Calculated properties

Ni on La's site in hexagonal La2O3 in P-3m1 (in its lowest form at each charge) was studied in hybrid DFT (HSE06) (remark: the supercell may bias an open shell's anisotropy; not checked against measurements), where its change in formation energy at a hydrostatic volume change of -1.5% (charge 0) equals -38 meV, its change in formation energy at a hydrostatic volume change of +1.5% (charge 0) equals 17 meV, its change in formation energy at -2% biaxial strain in the (001) plane (charge 0) equals -422 meV, its change in formation energy at +2% biaxial strain in the (001) plane (charge 0) equals 269 meV, its change in formation energy at -1% strain under uniaxial stress along [100] in the most favourable orientation (charge 0) equals -35 meV and its change in formation energy at +1% strain under uniaxial stress along [100] in the most favourable orientation (charge 0) equals 24 meV. A nearest-neighbor Si<sub>Hf</sub>–Cu<sub>i</sub> pair in monoclinic hafnium dioxide (charge-state-specific ground-state geometry) was studied in hybrid DFT (HSE06) (remark: not checked against measurements), where its change in formation energy at a hydrostatic volume change of -1.5% (charge +3, Fermi level at the valence band top) equals 37 meV, its change in formation energy at a hydrostatic volume change of +1.5% (charge +3, Fermi level at the valence band top) equals -85 meV, its change in formation energy at -2% biaxial strain in the (001) plane (charge +3, Fermi level at the valence band top) equals -396 meV, its change in formation energy at +2% biaxial strain in the (001) plane (charge +3, Fermi level at the valence band top) equals 91 meV, its change in formation energy at -1% strain under uniaxial stress along [100] (charge +3, Fermi level at the valence band top) equals -73 meV and its change in formation energy at +1% strain under uniaxial stress along [100] (charge +3, Fermi level at the valence band top) equals 66 meV.